CaLiB9 (P4/mmm, no. 123); DFT (r2SCAN); density: 2.21 g/cc; E_hull (compound itself excluded from the hull): 6 meV atom⁻¹; cohesive energy per atom: 5.80 eV per atom
Ag18Ba3K2 (P6/mmm, no. 191); r2SCAN+rVV10; formation energy per atom: -0.05 eV per atom
Nb3ZrN5 (Cm, no. 8); DFT (r2SCAN); density: 6.93 g/cc; E_hull (compound itself excluded from the hull): 48 meV atom⁻¹; cohesive energy per atom: 6.80 eV per atom; electronic density of states at the Fermi level N(EF): 0.16 per eV per atom
V5CrMg24O30 (P-1, no. 2); r2SCAN+U; bulk modulus: 170 GPa
WMgN2 (P-6m2, no. 187); DFT (r2SCAN); density: 10.02 g/cc; E_hull (compound itself excluded from the hull): 42 meV atom⁻¹; cohesive energy per atom: 5.85 eV per atom
Be2NiAl2GeO8 (Pmc21), (100) surface; r2SCAN+U; VBM depth below vacuum: 6.55 eV
SnGeF6 (P312, no. 149); r2SCAN+rVV10; cell volume per atom: 14.4 Å³/atom
NbLi3O4 (Pmn2_1, no. 31); hybrid DFT (HSE06); calculated smallest direct band-gap energy Eg,dir: 7.11 eV; calculated band gap with SOC: 6.93 eV
AlBa3LiSb2Se2 (P2/m, no. 10); DFT (r2SCAN); bulk modulus: 38 GPa
Co3AgO6 (Cmcm, no. 63); DFT (r2SCAN) (remark: the magnetic order is undecided); net magnetization: 0.20 μB/atom
MoSiO5 (P4/n, no. 85); r2SCAN+U+rVV10; formation energy per atom: -2.37 eV per atom
WSi2O7 (P4bm); DFT (r2SCAN); bulk modulus: 87 GPa
GeP2S6 (R3, no. 146), (0001) facet; r2SCAN+rVV10; VBM depth below vacuum (semi-local functional): 6.44 eV; semilocal electron affinity χ = E_vac − EC: 5.27 eV
CsBC7 (Pmmm, no. 47); DFT (r2SCAN); formation energy per atom: -0.14 eV per atom
Ag2BaO2 (I4_1/amd, no. 141), (100) facet; r2SCAN+rVV10 (remark: may be polar); specific surface energy: 0.90 J m⁻²
chalcopyrite ZnSiP2 (I-42d, no. 122); r2SCAN+rVV10; density: 3.44 g/cc; E_hull (compound itself excluded from the hull): -161 meV atom⁻¹; cohesive energy per atom: 3.79 eV per atom; vs observed: density = 3.39 g/cm³ (X-ray)
TlNbV2O8 (Pbcm); DFT (r2SCAN); formation energy per atom: -2.43 eV per atom
CuAgCs2TeS (P2/m, no. 10); HSE06+D3; calculated E_gap: 1.71 eV
Ti10In2N9 (R-3m, no. 166); DFT (r2SCAN); modulus of rigidity: 131 GPa; Young's modulus: 328 GPa
BiLiO3 (Pccn, no. 56); hybrid DFT (HSE06); calculated smallest direct band-gap energy Eg,dir: 1.60 eV; vs observed: optical gap = 1.63 eV (diffuse reflectance)
Zn3Cu16Zr5 (P-43m, no. 215); DFT (r2SCAN); formation energy per atom: -0.14 eV per atom
BeZnSi2N4 (I-4, no. 82); hybrid DFT (HSE06); formation energy per atom: -1.04 eV per atom
SrY3Si8CN13 (P3); r2SCAN0; net magnetization: 0.00 μB/atom
zircon-type VScO4 (I4_1/amd, no. 141), (100) facet; DFT (r2SCAN); specific surface energy: 0.60 J m⁻²
CuF3 (Fd-3m, no. 227); DFT (r2SCAN); net magnetization: 0.00 μB/atom
Nb2AlLi7O10 (P1, no. 1); DFT (r2SCAN); formation energy per atom: -2.65 eV per atom
ilmenite-type VCuO3 (R-3, no. 148); r2SCAN+U; calculated smallest direct band-gap energy Eg,dir: 0.76 eV
Pt2B (P-3m1, no. 164); r2SCAN+D4; cell volume per atom: 13.1 Å³/atom
MgLi2SiTe4 (I-4, no. 82); derived from HSE06, and from the study of doping limits (r2SCAN, against HSE06's band edges); Fermi energy range ΔEF between the two doping limits: 0.71 eV
Rh2BaP4 (Fddd, no. 70); DFT (r2SCAN); net magnetization: 0.00 μB/atom
Ac4Be3O9 (Amm2); HSEsol; calculated E_gap: 4.68 eV
ZnCa2Sb2 (I-42d, no. 122), elements: metals; r2SCAN+rVV10 (remark: another defect is cheaper); formation energy of the most stable exchange antisite pair: 3.30 eV